{"compound": "YSc2N3", "space_group": "P-3m1, No. 164", "method": "r²SCAN", "frequency of the strongest IR mode [cm⁻¹]": 254, "integrated intensity of the strongest infrared absorption band [km/mol]": 9286, "total IR intensity [km/mol]": 14010, "highest polar longitudinal optical phonon frequency [cm⁻¹]": 625}
{"compound": "MgCoPdO4", "space_group": "Imma, No. 74", "method": "HSE06", "optical dielectric constant": 5.32, "optical refractive index": 2.31, "birefringence": 0.469, "below-gap reflectance": 0.156, "electronic contribution to the polarizability [Å³ per formula unit]": 10.9}
{"compound": "MgAl10O16", "space_group": "R3m, No. 160", "method": "r²SCAN", "largest longitudinal component of the piezoelectric stress tensor in any direction [C/m²]": 0.29, "maximum longitudinal piezoelectric strain coefficient [pC/N]": 0.9, "highest shear-mode piezoelectric charge coefficient [pC/N]": 1.6, "abs(dh) [pC/N]": 0.1, "highest longitudinal piezoelectric coefficient g [mV m/N]": 12.1, "highest electromechanical coupling constant K² (thickness mode) [%]": 0.3}
{"compound": "Mn3O4", "space_group": "I41/amd, No. 141", "method": "r²SCAN+U", "direction-averaged coefficient of linear thermal expansion (CLTE) at 300 K [ppm/K]": 7.1, "mean coefficient of linear thermal expansion from 300 to 1000 K [ppm/K]": 8.4, "direction-averaged linear thermal expansivity at 300 K from a full quasi-harmonic calculation [ppm/K]": 7.4, "thermodynamic Gruneisen parameter (300 K)": 1.02, "thermal pressure slope αV·KT at 300 K [MPa/K]": 2.9, "volumetric expansion from zero-point vibrations relative to the static lattice [% of volume]": 0.67, "measured": "linear thermal expansion coefficient 8.8 10⁻⁶/K (298 to 1073 K)"}
{"compound": "MgInGaTe4", "space_group": "I-4, No. 82", "method": "r²SCAN and r²SCAN+rVV10", "ε(0)": 10.4}
{"compound": "SrRh2Ga2", "space_group": "Fddd, No. 70", "method": "HSE06 with spin–orbit coupling", "intrinsic σ/τ at 300 K [×10¹⁸ per Ω m s]": 1.2, "intrinsic σ/τ at 600 K [×10¹⁸ per Ω m s]": 6.1, "intrinsic σ/τ at 900 K [×10¹⁸ per Ω m s]": 17}
{"compound": "Cu3MgScSe4", "space_group": "P-43m", "method": "r²SCAN", "stiffness matrix element C11 [GPa]": 92.9, "stiffness matrix element C12 [GPa]": 48.5, "stiffness matrix element C44 [GPa]": 24.5}
{"compound": "ordered GaAs0.75P0.25", "space_group": "P-43m, No. 215", "method": "r²SCAN", "slope of Eg(T) at T = 300 K [meV/K]": -0.40, "band gap ZPR [meV]": -74, "total bandgap shift (zero-point + thermal) at 300 K [meV]": -151, "ΔEg (0 K → 300 K) [meV]": -77, "mean optical dielectric constant": 10.90, "measured": "GaAs0.75P0.25 (alloy): electronic permittivity 10.087 (single crystal, 87 K, infrared optical measurement)"}
{"compound": "Ba4ZrO6", "space_group": "R-3c, No. 167", "system": "at a temperature of 300 K", "method": "r²SCAN", "lattice heat conductivity [W/m-K]": 2.1, "phonon thermal conductivity of the isotopically pure crystal [W/m-K]": 2.1, "phonon thermal conductivity κph in grains of size 100 nm [W/m-K]": 1.7, "phonon thermal diffusivity [mm²/s]": 1.0, "isochoric heat capacity per unit volume [MJ/(m³ K)]": 1.99, "mode-heat-capacity-weighted average anharmonic linewidth as a percentage of frequency": 3.3}
{"compound": "NiPd3S4", "space_group": "P42/m, No. 84", "system": "n-type conduction", "method": "HSE06 with spin–orbit coupling", "Seebeck coefficient at 900 K and a carrier concentration of 1e+18 cm⁻³ [uV/K]": -570, "Seebeck coefficient at 900 K and a carrier concentration of 1e+19 cm⁻³ [uV/K]": -397, "Seebeck coefficient at 900 K and a carrier concentration of 1e+20 cm⁻³ [uV/K]": -206, "Seebeck coefficient at 900 K and a carrier concentration of 1e+21 cm⁻³ [uV/K]": -85}
{"compound": "LiFeAs2O7", "space_group": "C2, No. 5", "method": "r²SCAN+U", "volume [A^3/atom]": 11.7}
{"compound": "LaPd2In", "space_group": "P63/mmc, No. 194", "method": "r²SCAN", "Fermi-surface rms of the electron group velocity [×10⁶ m/s]": 0.62, "electron–phonon coupling-weighted log-average phonon energy ħω_log [meV]": 9.6, "ħω̄_2 [meV]": 11, "EPC constant λ × second moment of the phonon energy ⟨ω²⟩ [meV²]": 47, "λ-weighted median phonon energy [meV]": 9.8, "maximum phonon energy [meV]": 21}
{"compound": "stannite-type Cu2ZnGeTe4", "method": "HSE06 with spin–orbit coupling", "intrinsic Seebeck coefficient at 300 K [uV/K]": -104, "intrinsic Seebeck coefficient at 600 K [uV/K]": -69, "intrinsic Seebeck coefficient at 900 K [uV/K]": -47}
{"compound": "wurtzite GaSb", "space_group": "P63mc, No. 186", "system": "n-type conduction", "method": "HSE06 with spin–orbit coupling", "Seebeck coefficient at 600 K and a carrier concentration of 1e+18 cm⁻³ [uV/K]": -391, "Seebeck coefficient at 600 K and a carrier concentration of 1e+19 cm⁻³ [uV/K]": -213, "Seebeck coefficient at 600 K and a carrier concentration of 1e+20 cm⁻³ [uV/K]": -142}
{"compound": "BaCu2SiTe4", "space_group": "I222", "system": "electrons", "method": "r²SCAN with spin–orbit coupling", "remark": "The undoped crystal's own electrons and holes change the coefficient by 10 μV/K or more up to 10¹⁸ per cm³ at 300 K, up to 10¹⁹ at 600 K and up to 10¹⁹ at 900 K, and the second set's often at heavier doping and lower temperature too. Those values hang on the gap, and on giving electrons and holes the same relaxation time. r2SCAN usually makes a gap too narrow. HSE06 gives these bands a gap of 0.59 eV", "Seebeck coefficient at 300 K and a carrier concentration of 1e+18 cm⁻³ [uV/K]": -146, "Seebeck coefficient at 300 K and a carrier concentration of 1e+19 cm⁻³ [uV/K]": -160, "Seebeck coefficient at 300 K and a carrier concentration of 1e+20 cm⁻³ [uV/K]": -48}
{"compound": "Rb4YbI6", "space_group": "R-3c", "method": "HSE06", "optical dielectric constant": 3.03, "optical refractive index": 1.74, "birefringence": 0.006, "below-gap reflectance": 0.073, "electronic contribution to the polarizability [Å³ per formula unit]": 47.3}
{"compound": "Na2ZnGe2S6", "space_group": "Cc", "system": "at 300 K", "method": "r²SCAN", "κ_lat (a axis) [W/m-K]": 0.59, "lattice contribution to the b-axis thermal conductivity [W/m-K]": 0.76, "lattice thermal conductivity along the c axis [W/m-K]": 0.68}
{"compound": "Y2GeTaN5", "space_group": "Cmc21, No. 36", "system": "hole-type charge carriers", "method": "r²SCAN with spin–orbit coupling", "remark": "The undoped crystal's own electrons and holes change the coefficient by 10 μV/K or more up to 10¹⁸ per cm³ at 600 K and up to 10¹⁹ at 900 K, and the second set's often at heavier doping and lower temperature too. Those values, of which some even have their sign reversed, hang on the gap, and on giving electrons and holes the same relaxation time. r2SCAN usually makes a gap too narrow. HSE06 gives these bands a gap of 1.14 eV", "(PF/τ)_max (300 K) [×10¹⁰ W/(m K² s)]": 5.7, "(PF/τ)_max (600 K) [×10¹⁰ W/(m K² s)]": 16, "(PF/τ)_max (900 K) [×10¹⁰ W/(m K² s)]": 24}
{"compound": "Cu2InAlSe4", "space_group": "I-42m, No. 121", "method": "r²SCAN with spin–orbit coupling", "remark": "The undoped crystal's own electrons and holes change the coefficient by 10 μV/K or more up to 10¹⁹ per cm³ at 600 K and up to 10¹⁹ at 900 K, and the second set's often at heavier doping and lower temperature too. Those values, of which some even have their sign reversed, hang on the gap, and on giving electrons and holes the same relaxation time. r2SCAN usually makes a gap too narrow. HSE06 gives these bands a gap of 1.14 eV", "intrinsic Seebeck coefficient along the a axis at 300 K [uV/K]": -506, "intrinsic Seebeck coefficient along the a axis at 600 K [uV/K]": -242, "intrinsic Seebeck coefficient along the a axis at 900 K [uV/K]": -158, "thermopower S (undoped, c direction, 300 K) [uV/K]": -546, "thermopower S (undoped, c direction, 600 K) [uV/K]": -257, "thermopower S (undoped, c direction, 900 K) [uV/K]": -167}
{"compound": "cubic Na3SbSe4", "method": "r²SCAN+rVV10", "formation energy per atom [eV atom⁻¹]": -0.88}
{"compound": "DyAuIn", "space_group": "P-62m, No. 189", "method": "r²SCAN", "ħω_p,a [eV]": 1.7, "c-axis plasma frequency [eV]": 5.4}
{"compound": "BaCuScS3", "space_group": "Cmcm", "method": "r²SCAN", "conduction band edge slope dE_c/dT at 300 K with fixed lattice parameters [meV/K]": -0.14, "ZPR_c at fixed lattice constants [meV]": -56, "conduction band edge shift at 300 K (fixed lattice) [meV]": -80}
{"compound": "MnF3", "space_group": "C2/c, No. 15", "system": "at a temperature of 300 K", "method": "r²SCAN+U", "lattice heat conductivity [W/m-K]": 4.5, "phonon thermal conductivity of the isotopically pure crystal [W/m-K]": 4.5, "phonon thermal conductivity κph in grains of size 100 nm [W/m-K]": 3.9, "phonon thermal diffusivity [mm²/s]": 1.6, "isochoric heat capacity per unit volume [MJ/(m³ K)]": 2.72, "mode-heat-capacity-weighted average anharmonic linewidth as a percentage of frequency": 3.1}
{"compound": "Bi10O12(SeO4)3", "space_group": "C2", "system": "holes", "method": "HSE06 with spin–orbit coupling", "remark": "The holes are so heavy that they may hop rather than move in bands, which the calculation assumes", "Seebeck coefficient at 900 K and a carrier concentration of 1e+18 cm⁻³ [uV/K]": 798, "Seebeck coefficient at 900 K and a carrier concentration of 1e+19 cm⁻³ [uV/K]": 600, "Seebeck coefficient at 900 K and a carrier concentration of 1e+20 cm⁻³ [uV/K]": 401, "Seebeck coefficient at 900 K and a carrier concentration of 1e+21 cm⁻³ [uV/K]": 203}